Calculated properties

Within r²SCAN, the (011̄2) facet of Co₃Ga₃O₈ (space group R3̄m) is found to have a VBM depth below vacuum of 5.4 eV.
Within r²SCAN, the (100) facet of Bi₂CdSe₄ (space group Fd3̄m) is found to have a VBM depth below vacuum of 5.5 eV.